Calculations on neutral antisite Al on the Ga sublattice (Al_Ga) in Al₂GaPt₄Y [R3̄m, No. 166] (32 atoms/cell) with r²SCAN yield a mean density of states in a window of roughly ±0.4 eV centred on E_F of 0.235 states/eV per atom.
With vdW-DF-cx, we obtain for a (100)-oriented slab of HfSi₂Ta₂Zr (t ≈ 8 Å, outermost Ta atoms replaced with V) a mean density of states in a window of roughly ±0.2 eV centred on E_F of 1.099 states/eV per atom.
Calculations on the (010) surface of LiMnF4 [P21/c] (4.6 Å film) with r²SCAN+rVV10 yield a surface formation energy of 0.55 J/m^2.
Calculations on AuNb₁₀Pt [P1̄, No. 2] with SevenNet-0 (machine-learned potential) yield a volume of 18.1 A^3/atom.